According to PBEsol, MnTiF6 in Fm-3m has a minimum optical phonon frequency ω$_{min}$ at the Γ point (imaginary modes negative) of -26.68 1/cm.